Calculations on a surface Y atom (bonded to 6 O, and to O of the adsorbate; 1.2 Å below the adsorbate-free surface's top heavy atom) beside reacted MoO2Cl2 (split into ClMoO2 (on O and Y) and Cl (on Y)) on Y₂O₃(111) (bixbyite, hydroxylated, bridging OH: 3.1 nm⁻²) (coverage 0.52 per nm²) with r2SCAN+rVV10 (remark: other products may be lower) yield a minimum Y–O bond length of 2.20 Å, a distance from Y to its farthest bonded O neighbor of 2.44 Å and a substrate–adsorbate bond distance d(Y–O) of 2.50 Å.